Computed values

MoPtPdNi in P4mm, no. 99, neutral Mo vacancy defect, 32-atom cell, chemical potentials of the pure elements by PET-OMat-S (machine-learned potential) => defect formation energy 2.2 eV
Sr3Ag8In3 in C2/m, no. 12, neutral In vacancy defect (next to 4 Ag and 4 In), 28-atom cell, chemical potentials of the pure elements by r2SCAN+SOC (remark: doubtful: it includes the strain energy of another functional's geometry) => defect formation energy 1.0 eV
La5B2N4O2 in P-1, no. 2, neutral B vacancy defect, 26-atom cell, chemical potentials of the pure elements by OFR2 (remark: doubtful: it includes the strain energy of another functional's geometry) => defect formation energy 3.0 eV
MgZn3SeTe3 in Cm, neutral Mg interstitial, 32-atom cell, from the pure elements by r2SCAN => defect formation energy 0.5 eV
SrAl2Te4 in Cccm, neutral Te vacancy (site 2 of 2), 28-atom cell, from the pure elements by r2SCAN => defect formation energy 3.0 eV
Sr2NiCu3Si2 in P3m1, no. 156, neutral B at an interstitial site, 32-atom cell, chemical potentials of the pure elements by BEEF-vdW (remark: doubtful: it includes the strain energy of another functional's geometry) => defect formation energy 1.4 eV
Ta6PtSn in Pm-3, neutral Pt vacancy, 32-atom cell, from the pure elements by SevenNet-0 (machine-learned potential) => defect formation energy 4.2 eV
Ca3Sn in P63/m, no. 176, neutral Ca vacancy defect, Ca-rich environment, 24 atoms per supercell by PET-MAD-S 1.6 (machine-learned potential) => defect formation energy 0.6 eV